Simulation summary

Task: estimate the DFT (LDA) result for Sn2Mo2Se7Te (Pm).
Answer: density of states within about 0.4 eV of the Fermi level 0.273 states/eV per atom

Q: What does HSE06@PBE give for MgZnW2O8 (P2) (+1.2% uniaxial strain along [001])?
A: The calculated smallest direct gap is 5.013 eV.